Computed values

At the DFT (r2SCAN) level, tetragonal Ni$_{8}$CuAg (space group P4/m) shows a magnetic moment per atom of 0.5 μB/atom. At the DFT (PBEsol) level, rhombohedral ordered Ga$_{0.375}$Al$_{0.625}$P$_{0.875}$As$_{0.125}$ (space group R3m) (+0.75% biaxial strain in the (0001) plane) shows an atomic volume of 21 Å³/atom. At the DFT (PBEsol) level, rhombohedral Ge$_{2}$SiC (space group R3m) shows a heat of formation of 0.4 eV/atom. According to optPBE-vdW, monoclinic LaAuS$_{2}$ (space group Pc) has an atomic volume of 29 Å³/atom.